Simulation summary

When Cr substituting for Al (Cr_Al) in α-Al2O3 (charge -1, spin 2, about C1 symmetry, nucleus: O with 3 Al at 1.80 to 1.91 Å and 1 Cr at 2.02 Å, 2.02 Å from the atom with the most spin) is calculated with HSE06 hybrid DFT, the l = 1 component of the spin population in the atom's PAW sphere is 0.016 electrons.